Calculations on Rb2KTeH (P4/mmm) (+2% uniaxial strain along [100]) with SevenNet-l3i5 (machine-learned potential) yield a strain energy of 1.068 meV/atom and a uniaxial tensile stress (negative in compression) of 0.477 GPa. Calculations on NaGaAs (C2/m) (+3.38% shear strain between [001] and [010]) with GGA-PBEsol yield a strain energy of 0.929 meV/atom and a shear stress of 0.382 GPa. Calculations on Au2N2C2SO (Pm) (biaxially strained by +2% in the (001) plane) with r²SCAN+D3(BJ) yield a strain energy of 0.716 meV/atom and a mean in-plane stress σ_∥ (positive = tensile) of 0.298 GPa. With mBEEF, we obtain for TlPbCsCl6 (P312) (biaxially strained by -1% in the (11-20) plane) a strain energy of 0.379 meV/atom and a mean in-plane stress σ_∥ (positive = tensile) of -0.095 GPa. With GGA-PBEsol, we obtain for SnPbSSe (R3m) (-3% biaxial strain parallel to (0001), zero out-of-plane strain) a strain energy of 20.45 meV/atom and a mean in-plane stress σ_∥ (positive = tensile) of -4.344 GPa. Calculations on aluminum nitride ([0001], [1-100] shear strain component = +0.75%) with GGA-PBEsol yield a strain energy of 0.205 meV/atom and a shear stress of 0.831 GPa. Calculations on α-zinc pyrovanadate (under uniaxial strain of -1% in the [001] direction) with SevenNet-0+D3(BJ) (machine-learned potential) yield a strain energy of 0.388 meV/atom and a uniaxial tensile stress (negative in compression) of -0.915 GPa. Calculations on Ba2BiSbO6 (R-3) (-2% biaxial strain in the (0001) plane) with PBEsol+D3(BJ) yield a strain energy of 8.864 meV/atom and a mean in-plane stress σ_∥ (positive = tensile) of -4.537 GPa.